DFT results

HSE06 hybrid DFT run on Ni2Cu2Al [#139], biaxially strained by -1% in the (001) plane (remark: doubtful: it relaxed to a cell whose proportions differ from the given one's by over 8%) finished: volume = 12 Å³ per atom
PET-MAD-S 1.6 (machine-learned potential) run on InBPAs [#25] finished: shear modulus (Hill average) = 45.46 GPa, Young's modulus (Hill average) = 116.8 GPa, Poisson's ratio (Hill average) = 0.284, Vickers hardness (empirical estimate) = 6.864 GPa, longitudinal speed of sound in a polycrystal = 5.450 km/s, transverse speed of sound in a polycrystal = 2.991 km/s